First-principles data

| Formula | Space group | Theory | Heat of formation [eV/atom] |
|---|---|---|---|
| Sr2ZrRuO6 | I4/m | revPBE | -2.49 |